Computed values

Calculations on a neutral C vacancy (site 7 of 7) in Sn2Si6C7Ge [P3m1] (48-atom cell, from the pure elements) with SevenNet-l3i5 (machine-learned potential) yield an E_form of 2.92 eV.
With rev-vdW-DF2, we obtain for the Cuᵢ⁰ defect in 2H-tungsten(IV) telluride (supercell of 24 atoms, under tellurium-rich conditions) an E_form of 1.40 eV.
With SevenNet-0+D3(BJ) (machine-learned potential), we obtain for the Vac_B⁰ defect in cristobalite-type boron orthophosphate [I4̄, tetragonal] (30-atom cell, μ_i = μ_i(pure element)) an E_form of 10.88 eV.
With GGA-PBEsol, we obtain for the Vac_Cr⁰ defect (6-fold site) in a sheet of Al1 Cl4 Cr3 O4 (24-atom cell, μ_i = μ_i(pure element)) an E_form of 3.75 eV.
With GGA-PBEsol, we obtain for the Liᵢ⁰ defect in C1 Ge1 Si2 [P4̄m2, tetragonal] (32-atom cell, μ_i = μ_i(pure element)) an E_form of 0.41 eV.
Calculations on the Vac_As⁰ defect (site 2 of 3) in Al4 As3 In4 Sb5 [Cm, monoclinic] (48-atom cell, μ_i = μ_i(pure element)) with MACE-MPA-0+D3(BJ) (machine-learned potential) yield an E_form of 3.21 eV.
Calculations on a neutral Bi vacancy (next to 6 Te) in Bi2Te2Se [R3m] (35-atom cell, from the pure elements) with PET-OMat-S (machine-learned potential) (remark: doubtful: it includes the strain energy of another functional's geometry) yield an E_form of 1.58 eV.
With LDA, we obtain for the Si_Sn⁰ defect in Si1 Sn1 [P3m1, trigonal] (supercell of 36 atoms, under silicon-rich conditions) (remark: doubtful: it includes the strain energy of another functional's geometry) an E_form of 0.61 eV.
Calculations on a neutral C-on-N antisite in TaNbCN [R3m] (28-atom cell, from the pure elements) with GGA-PBEsol yield an E_form of 1.11 eV.
Calculations on the Vac_N⁰ defect (next to 2 Ge and 1 Si) in Ge5 N8 Si1 [I4̄, tetragonal] (28-atom cell, μ_i = μ_i(pure element)) with MACE-MPA-0+D3(BJ) (machine-learned potential) yield an E_form of 2.76 eV.
With r²SCAN, we obtain for the Vac_S⁰ defect (site 4 of 5) in Hf2 S7 Se1 Sn2 [Cm, monoclinic] (24-atom cell, μ_i = μ_i(pure element)) an E_form of 1.88 eV.
Calculations on a neutral Zr vacancy in ZrTa2C3 [P-3m1] (24-atom cell, from the pure elements) with r2SCAN+SOC (remark: doubtful: it includes the strain energy of another functional's geometry) yield an E_form of 5.91 eV.
With LDA, we obtain for the Vac_Tl⁰ defect in a sheet of dithallium oxide (supercell of 36 atoms, under oxygen-rich conditions) (remark: doubtful: it includes the strain energy of another functional's geometry) an E_form of 0.49 eV.
With SevenNet-l3i5 (machine-learned potential), we obtain for the Vac_S⁰ defect (next to 4 Zn) in Mg1 S3 Zn2 [P3m1, trigonal] (24-atom cell, μ_i = μ_i(pure element)) an E_form of 3.95 eV.
With PW91, we obtain for the Cᵢ⁰ defect in C1 Ge3 Si4 [P4̄3m, cubic] (32-atom cell, μ_i = μ_i(pure element)) (remark: doubtful: it includes the strain energy of another functional's geometry) an E_form of 1.95 eV.
Calculations on the Vac_Rb⁰ defect in vacancy-ordered double perovskite Rb₂WCl₆ (36-atom cell, μ_i = μ_i(pure element)) with GGA-PBEsol yield an E_form of 2.76 eV.
With optB88-vdW, we obtain for the Vac_Si⁰ defect (site 3 of 5) in Si5 Sn3 [R3m, rhombohedral] (supercell of 32 atoms, under silicon-rich conditions) (remark: doubtful: it includes the strain energy of another functional's geometry) an E_form of 2.11 eV.
With MACE-MPA-0 (machine-learned potential), we obtain for the Cuᵢ⁰ defect in Li16 N8 Nb2 O1 [R3̄, rhombohedral] (27-atom cell, μ_i = μ_i(pure element)) an E_form of 2.58 eV.
With PET-OMat-S (machine-learned potential), we obtain for the Al_P⁰ defect (next to 4 Ga) in Al1 Ga3 P4 [Pmm2, orthorhombic] (32-atom cell, μ_i = μ_i(pure element)) an E_form of 2.92 eV.
With AM05, we obtain for the Geᵢ⁰ defect in C3 Ge2 Si4 Sn1 [Cm, monoclinic] (30-atom cell, μ_i = μ_i(pure element)) (remark: doubtful: it includes the strain energy of another functional's geometry) an E_form of 1.38 eV.
With r²SCAN, we obtain for the Sb_Mg⁰ defect (next to 2 Ag and 10 Mg) in Ag1 Mg14 Sb1 [P6̄m2, hexagonal] (32-atom cell, μ_i = μ_i(pure element)) an E_form of -0.36 eV.
Calculations on a neutral C vacancy in zinc-blende SnC [F-43m] (32-atom cell, Sn-rich) with SevenNet-l3i5 (machine-learned potential) yield an E_form of 1.33 eV.
Calculations on the Vac_Cl⁰ defect in indium monochloride [Cmcm, orthorhombic] (supercell of 24 atoms, under indium-rich conditions) with GGA-PBEsol yield an E_form of 1.21 eV.
Calculations on the Hᵢ⁰ defect in Cd2 O6 Sn1 Ti1 [R3, rhombohedral] (40-atom cell, μ_i = μ_i(pure element)) with LAK (remark: doubtful: it includes the strain energy of another functional's geometry) yield an E_form of 1.46 eV.